Simulation summary

formula  space group  system  method  remark  result
wurtzite gallium(III) nitride  P63mc, hexagonal  vacancy-aluminum pair (V_Ga–Al_Ga), overall spin moment 2 μB when the defect charge is -1, 1 μB when it is -2  HSE  such energies were too low in their lab check  vertical emission energy if radiative (electron capture at charge -1) 0.83 eV; vertical photoionization energy (electron release from charge -2) 1.94 eV; vertical emission energy if radiative (hole capture at charge -2) 1.28 eV; vertical photoionization energy (hole release from charge -1) 2.39 eV
Ag diffusion along the Cu(111)/N-terminated WC-type TaN(0001) coincidence interface  -  near-coincidence 4:3 cell, rotated through 30°, TaN layer under -0.6% and -0.6% in-plane strain  r²SCAN  this method missed its lab check; an idealized interface  energy of the substitutional Ag above the most stable state of Ag there 0.00 eV; energy of the pair of substitutional Ag and a vacancy on Cu sites above the most stable state of Ag there 0.26 eV
product complex of the gas-phase ligand exchange MoCp2Cl2 + BH3 → MoHCp2Cl + BH2Cl  -  spin multiplicity 1  ωB97X-D3(BJ)  -  B-Cl distance (bond that the reaction forms) 1.85 Å; B-Cl Mayer bond order (bond that the reaction forms) 1.01
O diffusion along the Σ17 (530)[001] symmetric tilt grain boundary in bcc Mo  -  -  r²SCAN  this method missed its lab check  energy of the substitutional O above the most stable state of O there 0.97 eV; energy of the interstitial O above the most stable state of O there 0.00 eV
rutile SnO2  P42/mnm  interstitial Ar, in the lowest form on its migration path  r²SCAN  not checked against measurements  lowest principal value of the elastic dipole (positive if it expands the crystal) (charge 0) 11.7 eV; middle principal value of the elastic dipole (positive if it expands the crystal) (charge 0) 18.1 eV; highest principal value of the elastic dipole (positive if it expands the crystal) (charge 0) 18.1 eV
sinoite (disilicon dinitride oxide)  -  phosphorus-phosphorus pair (P_Si–P_Si), charge +1, spin 1/2, about C1 symmetry, nucleus: N with 1 P at 1.67 Å and 2 Si at 1.75 to 1.76 Å, 1.67 Å from the atom with the most spin  HSE  this charge is never the stable one  isotropic ¹⁴N hyperfine coupling a 26.1 MHz; axial ¹⁴N hyperfine coupling b (A∥ = a + 2b) 4.46 MHz; quadrupole coupling eQVzz/h of ¹⁴N -2.86 MHz; field-gradient asymmetry η 0.69; net spin on the atom (in its Voronoi cell) 0.082 electrons; net s spin on the atom (in its PAW sphere) 0.009 electrons
MgZnSe2  P-4m2  interstitial Ar, an ordered alloy  r²SCAN+rVV10  -  distance from the Ar atom to its nearest neighbour, Zn (charge +2) 2.73 Å; distance from the Ar atom to its nearest neighbour, Mg (charge 0) 2.51 Å
MFM capacitor at 0 V (ferroelectric: Pca21 Hf0.5Zr0.5O2 (111), both electrodes: Ir (111))  -  6 cation planes thick, ordered alloy, fcc Ir strained to fit the film, abrupt single-domain model, polarization counted from cubic fluorite, with 1 O added for each outermost cation at its top interface, polarized away from the top interface  TASK on r²SCAN+rVV10 geometries  not checked against measurements  out-of-plane electric field in the film (negative if it opposes the polarization) -7.6 MV/cm
amorphous In-Ga oxide (In:Ga = 3:1)  -  O atom (bonded to 1 In and 2 Ga; 2.42 Å from the defect) at an O vacancy (charge +2; the missing O was bonded to 3 In and 1 Ga; nearest metals In at 1.9 Å, In at 2.2 Å, Ga at 2.4 Å, In at 2.6 Å and In at 3.3 Å)  r²SCAN  such values missed their lab check; a learned potential made the glass  quadrupole coupling C_Q of ¹⁷O 3.56 MHz; field-gradient asymmetry η 0.04
non-crystalline Ru48Si12O40  -  prepared by melt quenching, static atoms  LDA + Kubo-Greenwood on PBEsol geometries  the same calculation in r2SCAN missed its lab check on glasses; the true value may be far higher, owing to localization; its elements have begun to separate, so it may depend on the cell's size; not fully relaxed; a learned potential made the glass  residual resistivity 319 μΩ cm
reaction AlCl3* → AlCl2* + Cl* on Al-terminated γ-TiAl(110) precovered with 4.4 N(CH3)2 per nm²  -  surface cell area 1.37 nm²  rev-vdW-DF2  this method missed its lab check on clean surfaces' barriers; the saddle has no imaginary mode on a rigid slab; the layer rearranges into a higher form than its reference, and a lower one may exist; any barrier to entering the layer is left out  energy of the transition state relative to the gas-phase reactant -0.64 eV
interstitial oxygen in low-density amorphous InGaZnO4 (5.24 g/cm³)  -  at a site where it rests at charge 0 as a peroxide ion, with O bonded to Zn at 1.96 Å, Zn at 2.10 Å, In at 2.23 Å, and O bonded to Zn at 2.01 Å, In at 2.32 Å, Fermi level at the conduction band minimum, against ½O2  r²SCAN  a learned potential made the glass; not checked against measurements, and a related check on crystals missed; one site in one model; a lower form exists  formation energy (charge -2) -1.17 eV